DFT results

When the carbon-nitrogen pair (C_Si–N_C) in 3C-SiC [F-43m] (3C polytype, charge +1, C3v symmetry, local vibrational mode: the only one, 2-fold degenerate) is calculated with DFT-r2SCAN (remark: may lie within the host's longitudinal optical band), the fraction of the mode's kinetic energy localized on the defect's C atom is 0.49, the E_kin(atom)/E_kin(mode) for one C at 1.53 Å from the defect C is 0.11, the fractional contribution to the mode's kinetic energy from one C neighbor 1.54 Å from the defect C (top contributor of 2 such neighbors) is 0.10 and the kinetic energy distribution (KED) fraction of the mode for C at 1.54 Å from the defect C (lower-share atom of 2) is 0.10.

When a silver dopant on a zirconium site (Ag_Zr) in monoclinic ZrO2 [P2_1/c] (charge +2, spin 1/2, about C1 symmetry, nucleus: O with 3 Zr at 2.17 to 2.24 Å, with the most spin) is calculated with PBEsol on HSE06 geometries (remark: a lower, rearranged state exists), the ¹⁷O hyperfine coupling (Axx + Ayy + Azz)/3 is -22.8 MHz, the ¹⁷O anisotropic hfi parameter (A∥ − a)/2 is -82.4 MHz, the oxygen-17 quadrupole coupling constant (QCC) is -7.86 MHz and the N↑ − N↓ in the atom's Voronoi cell is 0.550 electrons.

When an O atom (bonded to 2 Si at 1.62 Å with an angle of 128°; 2.5 Å from the defect's centre; 3.6 Å into the amorphous SiO2 from the interface) at interstitial H (charge 0; spin moment 1 μB; 1.8 Å into the amorphous SiO2 from the interface) in a stack of SiO2 on (001)-oriented Si0.5Ge0.5 strained to match the silicon lattice is calculated with DFT-HSE06 (remark: one small model of the interface; the alloy is an ordered stand-in), the net charge on O from ground-state IAO population analysis is -0.92 e.

When the cleavage of the Si–C bond in Si(OH)3-CH2Si(OH)3 (model cluster for SiC or SiCO) by aqueous HF2⁻ (1 M etchant, 3 more waters treated explicitly, associative channel) is calculated with LC-ωPBE-D3(BJ)/SMD//B3LYP-D4 (remark: this method missed its lab check), the Gibbs energy of activation at 25 °C taken as the largest increase from the reactants or any preceding minimum is 157.0 kJ mol⁻¹ and the log10 of the per-bond transition state theory rate in s⁻¹ at 25 °C in 1 M etchant is -14.7.

We ran r2SCAN+rVV10 on the band of the rock of CH3 bonded to C (mixed with the C-C stretch of CH3 bonded to C; the 3rd highest in wavenumber of 3 such; 2 modes per cell) at the reacting site after the step O-AlMe(OiPr)* + H2O → O-Al(OH)(OiPr)* + CH4 (earlier: AlMe2(OiPr) monomer binds at O-H and loses Me as CH4) on OH-terminated amorphous InGaZnO4 (6.9 OH nm⁻²) (computational cell 1.2 nm² in area) (remark: such values missed their lab check in r2SCAN+rVV10; one small patch, and a learned potential made the glass; the product may have lower forms) and found that its mean harmonic wavenumber weighted by IR intensity is 938 cm⁻¹ and its harmonic freq. (deuterated, H → D) is 717 cm⁻¹.

We ran DFT-r2SCAN on a missing As atom with added Cl near the Al2O3-on-As-terminated-In0.5Ga0.5As(001) interface (1.1 Å deep in In0.5Ga0.5As, interface 1, top As-terminated In0.5Ga0.5As(001)/Al2O3 interface) (remark: one site in one model; one charge is only metastable; the glass itself may hold the carrier; the same calculation in HSE06 missed its lab check) and found that its +2/+1 trap level above the In0.5Ga0.5As valence band edge is 0.56 eV.

When a shorted capacitor of polar (Pca21) HfO2 (001) between B-ended TiB2(0001) electrodes (8 cation planes thick, AlB2-type TiB2 strained to fit the film, abrupt single-domain model, polarization counted from cubic fluorite) is calculated with LDA on r2SCAN+rVV10 geometries (remark: the same calculation in HSE06 missed its lab check), the hole barrier height for polarization directed toward the interface is 1.60 eV.

We ran DFT-r2SCAN on an O atom (bonded to 3 Ga; 2.82 Å from the defect) at an O vacancy holding two H (charge +2; as one H on metal and a hydroxyl; the missing O was bonded to 3 Ga; nearest metals Ga at 1.8 Å, Ga at 2.1 Å, Ga at 2.1 Å, Ga at 3.1 Å and Ga at 3.6 Å) in amorphous In-Ga-O with In:Ga = 1:5 (remark: not checked against measurements; a learned potential made the glass; without the cell's charged background, about 0.2 eV higher per unit of positive charge; with the core hole its sign may differ) and found that its initial-state O 1s binding energy relative to the average for oxygen in the defect-free film is 0.35 eV and its defect-induced initial-state shift in the O 1s binding energy of the same atom is 0.13 eV.

We ran B3LYP-D4/C-PCM on the TS for Al-N bond rupture in AlCl2(H2O)-NHAl(OH)2(H2O) (cluster model of AlN) by aqueous OH⁻ (3 further explicit waters, etchant at 1 mol/L, hydrolysis; at this point: Al-N breaks) and found that its d(Al–N) for the bond to the leaving group is 3.077 Å and its imaginary-mode frequency νi (magnitude) is 90 cm⁻¹.

When Cu-doped Mo(110)/bilayer graphene coincidence interface (1 solute per 1.12 nm², 16:22 surface-cell coincidence, twist 6.2°, graphene strain -0.1% and -2.6%) is calculated with rev-vdW-DF2 (remark: the same calculation in r2SCAN missed its lab check; an idealized interface, with no sites tried inside the graphene), the Rice-Wang change in cleavage work per impurity atom (negative when embrittling), impurity left on the Mo side of the cleaved interface is -0.01 eV.

When Sn:HfO2 in the non-polar Pbcn phase, 6.25% Sn on cation sites (lattice-matched to the polar phase's (001) plane under 0% biaxial strain, own minimum-energy orientation, cation disorder from a single Hf30Sn2O64 SQS) is calculated with DFT-PBEsol (remark: not checked against measurements), the energy difference from the polar Pca2_1 film, E − E_film(Pca2_1) is 58.7 meV per formula unit.

We ran r2SCAN+rVV10//rev-vdW-DF2 on the reaction Ir(cod)(Cp)* → Ir(cyclo[CCHCHCHCH])(cod)* + H* on Ir(211) precovered with 1.6 (Cp) per nm² (1.82 nm² cell, cod: 1,5-cyclooctadiene) (remark: the same calculation in rev-vdW-DF2 missed its lab check on clean surfaces' barriers; the barrier may be far too high, as the path may not begin at the reactant's lowest pose; the clean surface was searched harder than the layer; the clean surface's value is doubtful; it binds differently on the clean surface) and found that its transition-state energy relative to that on the clean surface, both referenced to the gas phase is 0.58 eV.

We ran DFT-HSE06 on an O atom (bonded to 1 Si at 1.62 Å and 2 Hf at 2.21 to 2.30 Å; 2.2 Å from the defect's centre; 5.3 Å into the amorphous HfSiO4 from the interface) at an O vacancy (charge 0; 5.7 Å into the amorphous HfSiO4 from the interface) in a stack of HfSiO4-on-silicon system with (001) substrate orientation (remark: one small model of the interface) and found that its net charge on O from ground-state IAO population analysis is -0.89 e.

We ran r2SCAN+rVV10//rev-vdW-DF2 on AlH(CH3)2/θ-CuAl2(001) (Al termination, I precoverage 6.8 nm⁻²) (slab area 1.46 × 10⁻¹⁴ cm² per cell) (remark: the same calculation in rev-vdW-DF2 missed its lab check on clean surfaces; the surface itself rearranges; an adsorbed state may be short-lived) and found that its adsorbate binding energy (negative = attractive) is -1.16 eV.

When the aqueous equilibrium [Co(H2O)6]²⁺ + C6H8N3O2⁻ ⇌ [Co(C6H8N3O2)(H2O)3]⁺ + 3 H2O (ligand, in any protonation state: L-histidinate) is calculated with PBE0-D3(BJ)/SMD//B3LYP-D4 with 12 explicit outer waters (remark: the same calculation in ωB97M-V/SMD missed its lab check; the method's mean absolute error on like measurements is 3.3 log units), the log₁₀ K_bind (25 °C) is 13.4.

When an N atom (bonded to 2 C and Si) of intact adsorbed SiH2(NEt2)2 on clean (111) surface of copper (areal coverage of 0.67 per square nanometer) is calculated with PBEsol ΔSCF on r2SCAN+rVV10 geometries (remark: its lab check passed, but had no case like this), the N 1s core-level binding energy (CLBE, Fermi-level reference, aligned to one measured peak) is 398.40 eV.

We ran harmonic transition-state theory on RPBE//rev-vdW-DF2 on the elementary step (CH3)3CNH2* → (CH3)3CNH* + H* on I-covered Mo(110) with 5.3 preadsorbed I atoms per nm² (slab area 1.12 × 10⁻¹⁴ cm² per cell) (remark: the layer rearranges into a higher form than its reference, and a lower one may exist; may be too fast, as any rise to the separated fragments isn't counted; the reactant is unbound in this method, so this means little) and found that its lg(k_fwd/s⁻¹) at 200 °C is 2.7, its lg(k_fwd/s⁻¹) at 300 °C is 4.5 and its lg(k_fwd/s⁻¹) at 400 °C is 5.8.

We ran DD-PBE0 on HSE06 geometries on Al on Si's site next to Al on Si's site in Si2N2O [Cmc21] (charge +1, spin 3/2, about C1 symmetry, nucleus: Si with 1 O at 1.61 Å and 3 N at 1.71 to 1.74 Å, 1.74 Å from the atom with the most spin, mean of 2 alike) (remark: the isotropic part lacks core polarization) and found that its Fermi-contact hyperfine coupling a for silicon-29 is 9.54 MHz and its anisotropic ²⁹Si hyperfine constant b (A∥ = a + 2b) is 0.22 MHz.

When Ni on Al's site in α-Al2O3 [R-3c] (charge 0, spin 1/2, about C1 symmetry, nucleus: O with 3 Al at 1.88 to 2.00 Å and 1 Ni at 1.89 Å, 1.89 Å from the atom with the most spin) is calculated with PBEsol on HSE06 geometries, the ¹⁷O hyperfine coupling (Axx + Ayy + Azz)/3 is -1.31 MHz, the ¹⁷O anisotropic hfi parameter (A∥ − a)/2 is 1.92 MHz, the oxygen-17 quadrupole coupling constant (QCC) is -4.88 MHz and the N↑ − N↓ in the atom's Voronoi cell is -0.020 electrons.

When an O atom (bonded to 2 Ga and 1 Zn; 3.04 Å from the defect) at an O vacancy with one H 2.6 Å away (charge -1; as H on metal; the missing O was bonded to 3 In; the metals nearest to the vacant site are In at 1.5 Å, In at 2.0 Å, In at 2.3 Å, Ga at 3.1 Å and Zn at 3.2 Å) in amorphous In-Ga-Zn oxide (In:Ga:Zn = 2:3:1) is calculated with DFT-r2SCAN (remark: not checked against measurements; a learned potential made the glass; metals trap two of the electrons, and in HSE06 such forms are almost never as stable as charge +1; without the cell's charged background, about 0.2 eV higher per unit of positive charge; with the core hole its sign may differ), the initial-state O 1s binding energy relative to the average for oxygen in the defect-free film is -0.44 eV and the defect-induced initial-state shift in the O 1s binding energy of the same atom is 0.07 eV.

We ran DFT-HSE06 on a gold dopant on an aluminum site (Au_Al) in AlN (charge 0, spin 1, about C1 symmetry, nucleus: N with 3 Al at 1.87 to 1.88 Å and 1 Au at 2.17 Å, 2.17 Å from the atom with the most spin) and found that its ¹⁴N Fermi contact hyperfine constant is 11.6 MHz, its axial part b of the ¹⁴N hyperfine interaction (A∥ = a_iso + 2b) is 8.85 MHz, its quadrupolar coupling constant CQ for nitrogen-14 is 3.86 MHz, its EFG asymmetry parameter η is 0.08, its N↑ − N↓ in the atom's Voronoi cell is 0.369 electrons and its PAW-sphere s spin population of the atom is 0.013 electrons.

When a Zn atom (neighbours O at 1.83, 1.89 and 1.99 Å; nearest metal Zn at 2.82 Å; 2.47 Å from the defect) at an O vacancy (charge +2; the missing O was bonded to 1 Ga and 3 Zn; nearest metals Zn at 2.0 Å, Zn at 2.5 Å, Zn at 2.8 Å, Zn at 2.8 Å and Ga at 3.0 Å) in amorphous InGaZnO_x (In/Ga/Zn molar ratio 1/3/6) is calculated with DFT-r2SCAN (remark: not checked against measurements; a learned potential made the glass; includes a lasting rearrangement of the glass; without the cell's charged background, about 0.2 eV higher per unit of positive charge; with the core hole its sign may differ), the initial-state Zn 1s binding energy relative to the average for zinc in the defect-free film is 1.24 eV and the defect-induced initial-state shift in the Zn 1s binding energy of the same atom is 0.96 eV.

We ran r2SCAN ΔSCF on r2SCAN+rVV10 geometries on a surface O atom (bonded to 2 Hf, and to C of the adsorbate; 0.2 Å below the adsorbate-free surface's top heavy atom) beside intact adsorbed CO2 on HfO2(001) (monoclinic, clean surface) (areal coverage of 0.95 per square nanometer) (remark: its lab check passed, but had no case like this; the surface is metastable, as it has a lower form) and found that its BE(O 1s) relative to E_vac of the surface prior to adsorption (single-line experimental calibration) is 538.11 eV, its O 1s BE shift from the substrate signal is 2.06 eV, its initial-state contribution to the O 1s core-level shift relative to the substrate peak is 1.17 eV and its ΔBE_final(O 1s) vs. substrate peak is 0.89 eV.

When the reaction Si-H + CH3OH → Si-OCH3 + H2 of one molecule with one Si-H bond in a-SiC:H with 42 at.% H (modeled as Si40C44H60) (lowest among the bonds of this kind examined) is calculated with PBE0-D3(BJ) on r2SCAN+rVV10 geometries (remark: the same calculation in r2SCAN+rVV10 missed its lab check on reaction energies; the glass is a bond-switching model), the final-state energy relative to the free reactant molecule and pristine glass (by-product in the gas phase, negative if exoergic) is -0.91 eV.

When an O atom (bonded to 1 In and 3 Zn; 3.25 Å from the defect) at an O vacancy holding one H (charge +1; as H on metal; the missing O was bonded to 2 In and 2 Zn; nearest metals Zn at 1.9 Å, Zn at 1.9 Å, In at 2.1 Å, In at 2.5 Å and Zn at 3.7 Å) in amorphous In-Ga-Zn oxide (In:Ga:Zn = 3:1:1) is calculated with DFT-r2SCAN (remark: such values missed their lab check; a learned potential made the glass), the C_Q(¹⁷O) is -1.23 MHz and the EFG asymmetry parameter η is 0.40.

When N2H4* on β-Ga2O3(010) fluorinated with 2.9 on-top and 8.7 bridging F per nm² (associative (non-dissociative) adsorption at 0.73 nm⁻²) is calculated with r2SCAN+rVV10 (remark: the surface is metastable, as it has a lower form; a bond of the surface opens), the min. d(N–Ga), adsorbate N to surface Ga is 2.00 Å, the shortest hydrogen bond donated by the adsorbate's N-H group, H···F distance is 2.17 Å, the largest change in nitrogen-nitrogen bond length on adsorption is 0.013 Å and the largest-magnitude change in N-H bond length on adsorption (signed) is 0.009 Å.

We ran ωB97X-D3(BJ) on the gas-phase formation of Al(C2H5)2Cl and Si(CH2CH3)(CH3)3 from Al(C2H5)3 and SiCl(CH3)3 via ligand exchange and found that its r(Al–C) of the reacting bond in the first reactant is 1.96 Å, its Mayer bond order in reactant 1 of the Al–C bond involved in the reaction is 1.03, its q(Al) (Hirshfeld, reactant 1) is 0.57 e, its Si–Cl interatomic distance for the bond undergoing reaction in the second reactant is 2.08 Å, its BO_Mayer(Si–Cl) of the reacting bond in reactant 2 is 1.09 and its Si Hirshfeld charge (reactant 2) is 0.39 e.

When SiH2F(ads) → SiHF(ads) + H(ads) on CoSi2(110) with mixed Co/Si termination is calculated with harmonic transition-state theory on rev-vdW-DF2 (remark: this method missed its lab check on barriers), the lg(k_fwd/s⁻¹) at 200 °C is 12.4, the lg(k_fwd/s⁻¹) at 300 °C is 12.6, the lg(k_fwd/s⁻¹) at 400 °C is 12.7 and the log₁₀(k_−1/s⁻¹), reverse step, per site with θ = 1 for each reacting adsorbate, T = 300 °C is 12.8.

When an O atom (neighbours Ga at 1.90 Å (which has 6 O), In at 2.11 Å (5 O), In at 2.18 Å (6 O)) in amorphous In-Ga-O with In:Ga = 3:1 (defect-free, melt-quenched sample 7, broadened by 1 eV, energy scale aligned to the experimental peak of ZnO) is calculated with LAK with a full core hole on r2SCAN geometries (remark: not checked against measurements; a learned potential made the glass), the maximum cross-section σ_max of the 1st of 3 O K-edge absorption peaks is 0.80 Mb, the O K-edge absorption cross section at the 2nd of 3 peaks is 0.75 Mb and the O K-edge XANES peak cross-section (peak 3 of 3) is 0.68 Mb.

We ran RPBE on rescaled r2SCAN geometries on interstitial Cl in Hf [P63/mmc] (most stable site, Cl next to 6 Hf, Cl taken from HCl with release of H2) (remark: not checked against measurements) and found that its solution energy E_sol excluding zero-point energy is 0.85 eV and its impurity solution energy after r2SCAN zero-point correction is 0.87 eV.

We ran transition-state theory with Eckart tunneling on ωB97M-V//ωB97X-D3(BJ) on the gas-phase protolysis WH2Cp2 + CH3SH → WH(CH3S)Cp2 + H2 (remark: this method missed its lab check on rates) and found that its log10 of the per-collision reaction probability at 100 °C in the high-pressure limit is -33.8, its log10 of the per-collision reaction probability at 200 °C in the high-pressure limit is -27.7, its log10 of the per-collision reaction probability at 300 °C in the high-pressure limit is -23.6 and its log10 of the per-collision reaction probability at 400 °C in the high-pressure limit is -20.8.

When a gold dopant on an arsenic site (Au_As) in As2Se3 [C2/m] (4i site, CN = 3 (Se), mean d = 2.47 Å) is calculated with DFT-HSE06 (remark: a lower state may be missing; a charge may not be stable; this method missed its lab check), the highest stable charge state is 2 e.